First-principles data

Formula, Symmetry, Functional, Result
Au2CaZn2, "I4/mmm, tetragonal", r2SCAN, Ca 3d PDOS at EF (states/eV/Ca atom) 0.53; Au 5d PDOS at EF (states/eV/Au atom) 0.055; Zn 3d PDOS at EF (states/eV/Zn atom) 0.005
Ir3Mg2Si, "Cmmm, orthorhombic", r2SCAN, "ε″ (interband, 3 eV) 13; ε″ (interband, 5 eV) 7.2"
BrCl2Zr, "Amm2, orthorhombic", r2SCAN+rVV10, E_above_hull 12 meV per atom; cohesion energy 4.45 eV/atom; theoretical density 3.57 g/cm3
Cu3GaLa2, "Fmmm, orthorhombic", r2SCAN, average partial charge on lanthanum by Bader partitioning 1.45 e; average partial charge on copper by Bader partitioning -0.70 e; average partial charge on gallium by Bader partitioning -0.79 e
TiTa2Rh, P4mm, r2SCAN, width of the hyperbolic frequency range 0.00 eV; absorptive part ε2 of the interband dielectric function averaged from 800 to 2500 nm 54
Ce2Cl6Rb, "C2/c, monoclinic", r2SCAN+U, E_above_hull 0.0 meV per atom; theoretical density 3.08 g/cm3
F6NpPb, "Fm-3m, cubic", HSE06, theoretical minimum direct band gap 4.27 eV
cubic Laves phase Co2Zr, -, r2SCAN, saturation magnetisation μ_0M_s 0.56 T; P(EF) 33 %
AlCuNb, "Amm2, orthorhombic", r2SCAN, avg. Bader vol. (Nb) 16.6 Å3; avg. Bader vol. (Cu) 15.9 Å3; avg. Bader vol. (Al) 10.9 Å3
IrLaP2Ru, "I-4m2, tetragonal", r2SCAN, "ε″ (interband, 3 eV) 13; ε″ (interband, 5 eV) 8.5"
PtY2Zn16, "R3m, rhombohedral", r2SCAN, real dielectric function ε1(633 nm) -4.3; imaginary relative permittivity (2nk) at 633 nm 19
Sr2LaAgSe4, P2/m, HSE06, theoretical minimum direct band gap 2.17 eV; theoretical fundamental gap including spin–orbit effects 1.70 eV